Calculated properties

Calculations on C14 ZrAl2 (P6_3/mmc) with PBEsol (remark: doubtful) yield an electrical resistivity at 300 K of 38.7 uOhm cm.
Calculations on ScWO4 (Cmmm) with PBEsol yield an a-axis lattice constant of 6.653 Å, a lattice constant b of 6.947 Å, a lattice parameter c of 2.984 Å, a mass density of 7.049 g/cm^3 and a mean nearest-neighbour (NN) spacing of 1.969 Å.
Calculations on orthorhombic Ba2SrNa (Pmmm) with HSE06 (remark: doubtful: it relaxed to a cell whose proportions differ from the given one's by over 8%) yield a theoretical band-gap energy of 0.00 eV.
With PBEsol, we obtain for cubic TiOs2Pb (Fm-3m) a mean atomic volume of 16.0 Å^3/atom.
With BEEF-vdW, we obtain for monoclinic SeS2 (C2) (uniaxial strain ε = +1.5% along [010]) (remark: doubtful: it relaxed to a cell whose proportions differ from the given one's by over 8%) a mean atomic volume of 32.4 Å^3/atom.
With SevenNet-0 (machine-learned potential), we obtain for Cs4RbCuO2Te (P4/mmm) (+3.38% shear strain between [110] and [001]) a strain energy of 0.459 meV per atom and a τ of 0.142 GPa.
Calculations on orthorhombic Pt4AgTi3Cu2 (Pmmm) with MACE-MPA-0 (machine-learned potential) yield a formation energy from the elements of -0.56 eV per atom.
With r²SCAN, we obtain for monoclinic Ca2Ti2SnSiO10 (C2) a formation energy from the elements of -2.99 eV per atom.
With r²SCAN, we obtain for LuZnPO (R-3m) (-2.4% uniaxial strain along [1-100]) (remark: doubtful) an average ε∞ of 7.799 and a n∞ (orientational average) of 2.793.
With B3LYP, we obtain for trigonal Be3Zn3SeTe5 (P3m1) a theoretical band-gap energy of 2.29 eV.
Calculations on tetragonal Nb2Cr (I4/mcm) with HSE06 yield a C33 of 256.4 GPa, a C44 of 25.08 GPa, a Hill-averaged Poisson ratio of 0.420, a vL (polycrystal) of 5.475 km s⁻¹, a polycrystalline transverse sound velocity of 2.034 km s⁻¹ and a Debye temperature derived from elastic moduli of 271.5 K.
Calculations on rhombohedral CaY2SnO6 (R3) (biaxial ε∥ = +1.5%, (10-10) plane) with PBEsol yield a theoretical direct gap Eg,dir of 3.633 eV.